We ran PBEsol on a neutral O vacancy defect in Ag1 Cu1 O2 (P6₃/mmc) (32-atom simulation cell) and found that its DOS within ~0.4 eV of E_F is 0.632 states/eV per atom, its spin polarization around the Fermi energy is 5.47 %, its net magnetic moment of the simulation cell (spin only) is 6.738 μ_B and its highest spin magnetic moment among all atomic sites is 0.733 μ_B.
When Pt substituting for Ni in NiAl3 (Pnma) (1 in 8) is calculated with MS1, the DOS within ~0.4 eV of E_F is 0.279 states/eV per atom.
When As4 S1 Sc6 Te1 (C2/m) is calculated with HSE06, the DOS within ~0.4 eV of E_F is 0.274 states/eV per atom, the Voigt–Reuss–Hill shear modulus is 61.46 GPa, the VRH Young's modulus is 150.1 GPa, the frequency of the highest optical mode at Γ in the computed cell is 310.4 cm-1, the excess enthalpy over a mechanical mixture of Immm Sc₃As₂S and Immm Sc₃As₂Te is 5.781 meV/atom and the Hill-averaged Poisson ratio is 0.221.
We ran HSE06 on Fe6 Hf1 Zn6 (C2/m) and found that its DOS within ~0.4 eV of E_F is 0.392 states/eV per atom, its spin polarization around the Fermi energy is -15.12 % and its highest spin magnetic moment among all atomic sites is 3.058 μ_B.
When a neutral Si vacancy defect (next to 4 Mo, 1 Nb and 5 Si) in Mo2 Nb1 Si8 W1 (I4/mmm) (24-atom simulation cell) is calculated with MS2, the DOS within ~0.4 eV of E_F is 0.369 states/eV per atom.
When a neutral Cu vacancy (next to 8 Al and 3 Pt) in PtNiCu2Al6 (P3m1) (30-atom cell) is calculated with r2SCAN+SOC, the DOS within ~0.4 eV of E_F is 0.197 states/eV per atom.
When a P-on-S substitution (next to 2 Hf and 1 Zr) in Hf1 S3 Te3 Zr2 (P1) (1 in every 12 substituted) is calculated with rev-vdW-DF2, the DOS within ~0.4 eV of E_F is 0.221 states/eV per atom.
When Nb1 O12 Sc6 (R-3) is calculated with rev-vdW-DF2, the DOS within ~0.4 eV of E_F is 0.600 states/eV per atom.